When Hg2Zn3S5 (R3m) ([11-20] axis strained uniaxially by -1%) is calculated with Stillinger-Weber (force field), the energy relative to the unstrained structure is 0.585 meV per atom and the uniaxial stress σ (positive in tension) is -0.817 GPa.

We ran LDA on GeSi3 (Pmma) ([100] axis strained uniaxially by +2%) and found that its energy relative to the unstrained structure is 3.818 meV per atom and its uniaxial stress σ (positive in tension) is 2.993 GPa.

When Mo4S3SeTe4 (P3m1) (ε_biax = -1.6% in the (0001) plane) is calculated with rVV10, the energy relative to the unstrained structure is 6.891 meV per atom and the mean biaxial stress (tension positive) is -3.138 GPa.

We ran PET-OMat-S (machine-learned potential) on ScGa2AlN4 (P-42m) (-2.4% biaxial strain in the (100) plane) and found that its energy relative to the unstrained structure is 9.482 meV per atom and its mean biaxial stress (tension positive) is -5.348 GPa.

When CsMg4PAs2 (P4/mmm) (+2% (100) biaxial strain, out-of-plane dimension fixed) is calculated with GGA-PBEsol, the energy relative to the unstrained structure is 4.463 meV per atom and the mean biaxial stress (tension positive) is 1.331 GPa.

When Zn5S3Te2 (C2) (+3% uniaxial strain along [010], other dimensions held) is calculated with r²SCAN, the energy relative to the unstrained structure is 5.648 meV per atom and the uniaxial stress σ (positive in tension) is 2.605 GPa.

We ran PET-OMat-S (machine-learned potential) on Hf2WPd (P4/mmm) (+4.5% strain along the [110] axis, no transverse cell relaxation) and found that its energy relative to the unstrained structure is 25.71 meV per atom and its uniaxial stress σ (positive in tension) is 9.563 GPa.

We ran CHGNet 0.3.0 (machine-learned potential) on HfTaPt10 (C2/m) (-3% (001) biaxial strain, out-of-plane dimension fixed) and found that its energy relative to the unstrained structure is 46.56 meV per atom and its mean biaxial stress (tension positive) is -16.71 GPa.

When wurtzite MgSe (P63mc) (+2.25% uniaxial strain along [1-100]) is calculated with PET-OMat-S+D3(BJ) (machine-learned potential), the energy relative to the unstrained structure is 1.617 meV per atom and the uniaxial stress σ (positive in tension) is 0.925 GPa.

We ran r²SCAN on Cd5SeTe4 (R3m) (ε_biax = -3% in the (0001) plane) and found that its energy relative to the unstrained structure is 14.43 meV per atom and its mean biaxial stress (tension positive) is -2.324 GPa.

When CdHgZn2S4 (P-42m) (+5.4% shear deformation between [110] and [001]) is calculated with PET-OMAD-S (machine-learned potential), the energy relative to the unstrained structure is 6.781 meV per atom and the shear component of the stress tensor is 1.817 GPa.

We ran HSE06+D3(BJ) on Hf2TaSe3Te3 (P3m1) (-4.5% biaxial strain in the (0001) plane) and found that its energy relative to the unstrained structure is 44.55 meV per atom and its mean biaxial stress (tension positive) is -6.667 GPa.

We ran r²SCAN on MgZnHfTiN4 (P2/m) (ε_biax = +1.2% in the (001) plane) and found that its energy relative to the unstrained structure is 4.398 meV per atom and its mean biaxial stress (tension positive) is 5.487 GPa.

We ran SCAN+rVV10 on zirconium triselenide (P21/m) (ε_biax = -1.5% in the (001) plane) and found that its energy relative to the unstrained structure is 4.510 meV per atom and its mean biaxial stress (tension positive) is -1.944 GPa.

We ran GGA-PBEsol on CsRbCaH4 (I4mm) (+1.5% shear deformation between [100] and [001]) and found that its energy relative to the unstrained structure is 0.132 meV per atom and its shear component of the stress tensor is 0.132 GPa.

When kesterite Cu2ZnSnSe4 (I-4) (+4.5% shear strain between [110] and [001]) is calculated with LDA, the energy relative to the unstrained structure is 5.478 meV per atom and the shear component of the stress tensor is 1.772 GPa.

When AlSiS (R-3m) (ε_biax = +1.5% in the (0001) plane) is calculated with LDA, the energy relative to the unstrained structure is 4.172 meV per atom and the mean biaxial stress (tension positive) is 2.095 GPa.

We ran GGA-PBEsol on KTlCu4Nb2S8 (Pm) (ε_biax = +1% in the (100) plane) and found that its energy relative to the unstrained structure is 0.579 meV per atom and its mean biaxial stress (tension positive) is 0.393 GPa.

We ran GGA-PBEsol on LaLuY2O6 (Pm) (-1% uniaxial strain along [100]) and found that its energy relative to the unstrained structure is 0.520 meV per atom and its uniaxial stress σ (positive in tension) is -1.207 GPa.

When In3Ga3Sb2P4 (Cm) (ε_biax = +0.8% in the (001) plane) is calculated with GGA-PBEsol, the energy relative to the unstrained structure is 1.102 meV per atom and the mean biaxial stress (tension positive) is 0.867 GPa.

We ran GGA-PBEsol on Pb3CdSnS5 (R3m) ([0001] axis strained uniaxially by -0.5%) and found that its energy relative to the unstrained structure is 0.106 meV per atom and its uniaxial stress σ (positive in tension) is -0.281 GPa.

When CuBC4N4 (P-43m) (-2.4% biaxial strain in the (001) plane, other dimensions held) is calculated with r²SCAN, the energy relative to the unstrained structure is 8.359 meV per atom and the mean biaxial stress (tension positive) is -3.784 GPa.

We ran r²SCAN on Cu2Ga2SeTe3 (C2) (ε_biax = -2.4% in the (001) plane) and found that its energy relative to the unstrained structure is 9.226 meV per atom and its mean biaxial stress (tension positive) is -2.431 GPa.

We ran r2SCAN+D3(BJ) on Ca2Al2Se5 (P-3m1) (ε_biax = +1% in the (0001) plane) and found that its energy relative to the unstrained structure is 1.631 meV per atom and its mean biaxial stress (tension positive) is 1.001 GPa.

When Si (Ia-3) (+3.6% shear strain between [001] and [110]) is calculated with GGA-PBEsol, the energy relative to the unstrained structure is 4.664 meV per atom and the shear component of the stress tensor is 2.285 GPa.

We ran r²SCAN on magnesium orthosilicate (Cmc21) (ε_biax = +1.2% in the (001) plane) and found that its energy relative to the unstrained structure is 2.949 meV per atom and its mean biaxial stress (tension positive) is 4.399 GPa.

We ran mBEEF on beta-barium hexafluorozirconate (ε_biax = -1.5% in the (001) plane) and found that its energy relative to the unstrained structure is 2.562 meV per atom and its mean biaxial stress (tension positive) is -1.604 GPa.

When cadmium diarsenide (I4122) (ε_biax = -3% in the (001) plane) is calculated with GGA-PBEsol, the energy relative to the unstrained structure is 8.912 meV per atom and the mean biaxial stress (tension positive) is -1.807 GPa.

We ran HSE03 on GaAl3P2Bi2 (R3m) (+1.5% biaxial strain in the (0001) plane) and found that its energy relative to the unstrained structure is 4.483 meV per atom and its mean biaxial stress (tension positive) is 1.829 GPa.

When BaP3 (C2/m) (ε_biax = +1% in the (100) plane) is calculated with r²SCAN, the energy relative to the unstrained structure is 1.258 meV per atom and the mean biaxial stress (tension positive) is 0.864 GPa.

We ran r²SCAN on Ga5PAs3Sb (R3m) ([11-20] axis strained uniaxially by +0.75%) and found that its energy relative to the unstrained structure is 0.474 meV per atom and its uniaxial stress σ (positive in tension) is 0.856 GPa.

When potassium niobate (Amm2) (ε_biax = -1.2% in the (001) plane) is calculated with MACE-MPA-0 (machine-learned potential), the energy relative to the unstrained structure is 3.390 meV per atom and the mean biaxial stress (tension positive) is -3.330 GPa.